DFT results

Within DFT (PBEsol), V2Al in Cmcm is found to have a polycrystalline longitudinal sound velocity of 6.935 km/s, an aggregate shear-wave velocity VS of 3.506 km/s and a Debye temperature (elastic) of 490.2 K.

Within DFT (PBEsol), ordered Al0.5Ga0.5N in Cm is found to have a polycrystalline longitudinal sound velocity of 8.545 km/s, an aggregate shear-wave velocity VS of 4.878 km/s and a Debye temperature (elastic) of 727.6 K.

CoPd7 in Fm-3m was studied in EAM (force field), where its polycrystalline longitudinal sound velocity equals 4.887 km/s, its aggregate shear-wave velocity VS equals 2.214 km/s and its Debye temperature (elastic) equals 305.9 K.